B11 TiCu, shear strain of +1.5% between the [100] and [001] directions | SCAN | density of states within about 0.2 eV of the Fermi energy: 0.577 states/eV per atom | average Fermi velocity: 3.872 10⁵ m/s
Y3GeS2 in P-3m1 | DFT (PBEsol) | density of states within about 0.2 eV of the Fermi energy: 0.362 states/eV per atom | intraband plasma frequency ωp (isotropic average): 3.741 eV | ωp (basal plane): 3.826 eV | intraband plasma energy for polarisation parallel to the c axis: 3.566 eV | direction-averaged ρλ: 20.84 10⁻¹⁶ Ω m² | in-plane ρλ product: 20.00 10⁻¹⁶ Ω m²